Crystal; Space group; Case; Theory; Remark; Work function [eV]
NbSe2; -; As substituting for Se in a sheet, 3.12% As; GGA-PBEsol; doubtful: the cells may differ in a second way, such as a distortion that only some of them made, so their differences needn't come from the stated change; 5.52
NiPtGe(100) surface; Pmmn; 4.2 Å film; GGA-PBEsol; -; 4.92
ZrHfCN(11-20) surface; R3m; 8.1 Å film; GGA-PBEsol; -; 3.23
Mo2TiHfC4(010) surface; C2/m; 6.2 Å film; GGA-PBE; -; 3.90
Co2Pd; I4/mmm; (110) surface, 5.5 Å film; GGA-PBEsol; -; 4.92
VTiSi2(100) surface; Immm; 3.4 Å film; GGA-PBEsol; -; 3.76
GaAu; -; (001)-oriented slab, about 13 Å thick; RPBE; -; 4.13
Mo5W(100) surface; P2/m; 5.4 Å film; r²SCAN; -; 3.98